4H-SiC:Ga (P63mc, [Ga] = 1.3×10²¹ cm⁻³, 2.78% of Si sites) (neutral dopant in a periodic supercell, hexagonal site with 4 C neighbors, undoped r2SCAN lattice parameters, 3m site symmetry, without SOC) was studied in TASK on r2SCAN geometries (remark: not checked against measurements; another form is close in energy, and other methods may prefer it), where its doping-induced energy shift of the bottom level of the split CB edge manifold equals 0.074 eV, its spectral weight of the lowest level of the split conduction band edge equals 89 %, its shift of the second-lowest split CBM level upon doping equals 0.350 eV and its spectral weight (split conduction band edge, 2nd-lowest level) equals 9 %.
ZnO (space group P63mc) doped with 2.6×10²¹ cm⁻³ Sb (6.25% of the Zn sublattice) (periodic array of neutral dopants, at the undoped r2SCAN lattice, site symmetry 1, no spin-orbit coupling) was studied in HSE06 on r2SCAN geometries (remark: not checked against measurements; another form is close in energy, and other methods may prefer it; its carriers are neither clearly free nor bound; the conduction band edge is ill-defined), where its doping-induced energy shift of the bottom level of the split CB edge manifold equals -2.426 eV, its spectral weight of the lowest level of the split conduction band edge equals 12 %, its shift of the second-lowest split CBM level upon doping equals 0.465 eV and its spectral weight (split conduction band edge, 2nd-lowest level) equals 69 %.
Within DFT-r2SCAN, Si3Ge (P-4m2) with N on 12.5% of the Ge sites (1.5×10²¹ cm⁻³) (ordered alloy, periodic array of neutral dopants, at the undoped r2SCAN lattice, site symmetry m, no spin-orbit coupling) (remark: not checked against measurements; another form is close in energy, and other methods may prefer it; the conduction band edge is ill-defined) is found to have a shift of the lowest majority-spin component of the split CBM relative to the undoped CBM of -1.119 eV, a spectral weight of the lowest majority-spin level of the split conduction band minimum of 19 %, a shift ΔE of the second-lowest CBM-derived majority-spin level upon doping of -0.498 eV, a spectral weight of the second-lowest level into which the conduction band edge splits (majority spin) of 9 %, a shift on doping of the third-lowest level into which the conduction band edge splits (majority spin) of 0.123 eV and a spectral weight of the third-lowest level into which the conduction band edge splits (majority spin) of 46 %.
Within DFT-r2SCAN, R3m InGaZnO4 with 25% of the Ga atoms replaced by B (3.1×10²¹ cm⁻³) (crystal with Ga and Zn in separate layers, periodic array of neutral dopants, at the undoped r2SCAN lattice, site symmetry 3m, no spin-orbit coupling) (remark: not checked against measurements) is found to have a doping-induced energy shift of the bottom level of the split CB edge manifold of -0.069 eV, a spectral weight of the lowest level of the split conduction band edge of 81 %, a shift of the second-lowest split CBM level upon doping of 2.467 eV and a spectral weight (split conduction band edge, 2nd-lowest level) of 7 %.
Within TASK on r2SCAN geometries, Bi-substituted SiGe (F-43m, 1.56% Bi occupancy on the Si site, 3.7×10²⁰ cm⁻³) (ordered alloy, neutral dopants in a periodic supercell, undoped r2SCAN lattice parameters, without SOC) (remark: not checked against measurements) is found to have a doping-induced energy shift of the bottom level of the split CB edge manifold of -0.058 eV, a spectral weight of the lowest level of the split conduction band edge of 86 %, a shift of the second-lowest split CBM level upon doping of 0.076 eV and a spectral weight (split conduction band edge, 2nd-lowest level) of 9 %.
4H-SiC (P63mc) with Al on 2.08% of the C sites (1.0×10²¹ cm⁻³) (periodic array of neutral dopants, site beside 4 Si (hexagonal), at the undoped r2SCAN lattice, site symmetry 3m, no spin-orbit coupling) was studied in DFT-r2SCAN (remark: not checked against measurements; another form is close in energy, and other methods may prefer it), where its shift due to doping of the lowest-lying minority-spin state of the split conduction band minimum (CBM) equals -0.106 eV, its spectral weight of the lowest minority-spin CBM-derived level equals 28 %, its shift of the second-lowest minority-spin CBM-derived level upon doping equals 0.044 eV and its spectral weight of the next-to-lowest minority-spin level formed by the splitting of the bottom of the conduction band equals 65 %.
Within LAK on r2SCAN geometries, N-substituted GaAs (F-43m, 1.56% N occupancy on the As site, 3.4×10²⁰ cm⁻³) (neutral dopants in a periodic supercell, undoped r2SCAN lattice parameters, without SOC) (remark: not checked against measurements; the conduction band edge is ill-defined) is found to have a doping-induced energy shift of the bottom level of the split CB edge manifold of -0.538 eV, a spectral weight of the lowest level of the split conduction band edge of 39 %, a shift of the second-lowest split CBM level upon doping of 0.153 eV and a spectral weight (split conduction band edge, 2nd-lowest level) of 51 %.
bismuth-doped Si3Ge (P-4m2) containing 7.5×10²⁰ cm⁻³ of substitutional Bi_Ge (6.25% of that sublattice) (ordered alloy, neutral dopants in a periodic supercell, undoped r2SCAN lattice parameters, without SOC) was studied in TASK on r2SCAN geometries (remark: not checked against measurements), where its doping-induced energy shift of the bottom level of the split CB edge manifold equals -0.255 eV, its spectral weight of the lowest level of the split conduction band edge equals 88 %, its shift of the second-lowest split CBM level upon doping equals 0.312 eV and its spectral weight (split conduction band edge, 2nd-lowest level) equals 9 %.
Within LAK on r2SCAN geometries, GaAs (F-43m) with S on 3.12% of the As sites (6.9×10²⁰ cm⁻³) (periodic array of neutral dopants, at the undoped r2SCAN lattice, no spin-orbit coupling) (remark: not checked against measurements) is found to have a doping-induced energy shift of the bottom level of the split CB edge manifold of -0.200 eV, a spectral weight of the lowest level of the split conduction band edge of 73 %, a shift of the second-lowest split CBM level upon doping of 0.131 eV and a spectral weight (split conduction band edge, 2nd-lowest level) of 25 %.
Within TASK on r2SCAN geometries, GaAs (F-43m) with O on 6.25% of the As sites (1.4×10²¹ cm⁻³) (periodic array of neutral dopants, at the undoped r2SCAN lattice, no spin-orbit coupling) (remark: not checked against measurements; its carriers are neither clearly free nor bound; the conduction band edge is ill-defined) is found to have a doping-induced energy shift of the bottom level of the split CB edge manifold of -1.296 eV, a spectral weight of the lowest level of the split conduction band edge of 54 %, a shift of the second-lowest split CBM level upon doping of 0.935 eV and a spectral weight (split conduction band edge, 2nd-lowest level) of 34 %.
Within HSE06 on r2SCAN geometries, GaAs (F-43m) with Se on 3.7% of the As sites (8.1×10²⁰ cm⁻³) (periodic array of neutral dopants, at the undoped r2SCAN lattice, no spin-orbit coupling) (remark: not checked against measurements) is found to have a doping-induced energy shift of the bottom level of the split CB edge manifold of -0.199 eV, a spectral weight of the lowest level of the split conduction band edge of 86 %, a shift of the second-lowest split CBM level upon doping of 0.292 eV and a spectral weight (split conduction band edge, 2nd-lowest level) of 13 %.
Te-doped 3C-SiC (F-43m) with 6.25% of the C sites substituted (3.0×10²¹ cm⁻³) (neutral dopants in a periodic supercell, undoped r2SCAN lattice parameters, without SOC) was studied in HSE06 on r2SCAN geometries (remark: not checked against measurements), where its doping-induced energy shift of the bottom level of the split CB edge manifold equals -1.720 eV, its spectral weight of the lowest level of the split conduction band edge equals 31 %, its shift of the second-lowest split CBM level upon doping equals 0.064 eV and its spectral weight (split conduction band edge, 2nd-lowest level) equals 66 %.
Within DFT-r2SCAN, cubic SiC (3C, F-43m) doped with 7.6×10²⁰ cm⁻³ Sn (1.56% of the C sites) (neutral dopants in a periodic supercell, undoped r2SCAN lattice parameters, without SOC) (remark: not checked against measurements) is found to have a doping-induced energy shift of the bottom level of the split CB edge manifold of -0.165 eV, a spectral weight of the lowest level of the split conduction band edge of 32 %, a shift of the second-lowest split CBM level upon doping of 0.051 eV and a spectral weight (split conduction band edge, 2nd-lowest level) of 65 %.